First-principles data

HgP2 (R3m)
functional: r²SCAN
temperature coefficient of the valence band edge at room temperature (fixed lattice): 0.49 meV/K
VBM ZPR (fixed lattice): 18 meV
valence band edge shift at room temperature (fixed lattice): 151 meV